Computed values

Within SCAN, the (3 1 1) face of Cd1 Li1 in Fd-3m, No. 227 (slab thickness = 7.8 Å) is found to have an E_vac − E_F of 3.61 eV. A sheet of Hf2ZrTaSe8 in C2/m (2 layers) was studied in PBE+D3(BJ), where its calculated band gap E_g equals 0.00 eV.